DD-RSH-CAM with spin-orbit coupling run on K6CdTe4 (#186) finished: calculated DD-RSH-CAM direct–fundamental gap difference E_g,dir − E_g = 0.00 eV
optB88-vdW run on VSe2 (P63/mmc) finished: energy per unit area required to peel a layer from the bulk = 25.94 meV/Å^2
HSE run on Ag2HgGeSe2S2 (#5) finished: calculated direct band gap = 0.90 eV, calculated band gap with SOC = 0.86 eV, crystallographic density D_x = 5.92 g cm⁻³, signed distance to the hull of all other phases (positive above) = 12 meV atom⁻¹
r²SCAN run on (11-23) Li4Pd3Ga surface (#166) finished: surface energy σ = 1.09 J m⁻²